DFT results

When F on O's site in HfZrO4 in Pc (on the O site with 1 Hf + 2 Zr neighbours at a mean 2.11 Å, net spin 0 μB at charge +1 and 1 μB at charge 0, in a metastable form at charge +1) is calculated with DD-r²SCAN (remark: such values missed their lab check), the E_opt (vertical), electron photoionization to the conduction band from charge 0 is 1.73 eV. When interstitial W in monoclinic HfO2 in P21/c (net spin 1 μB at charge -3 and 0 μB at charge -4) is calculated with HISS (remark: one charge is never the lowest (negative U); such values missed their lab check), the E_opt (vertical), electron photoionization to the conduction band from charge -4 is 1.35 eV. We ran HISS on zirconium-site gallium in monoclinic ZrO2 (μ_tot(q = +2) = 3 μB, μ_tot(q = +1) = 2 μB) (remark: the same atoms are lower as another defect; the host also self-traps holes; such values missed their lab check) and found that its E_opt (vertical), hole photoionization to the valence band from charge +2 is 2.16 eV.